cubic tantalum zinc indium carbide (Ta3Zn2InC) (space group #227) was studied in DFT (r2SCAN), where its G equals 104 GPa and its elastic modulus equals 263 GPa.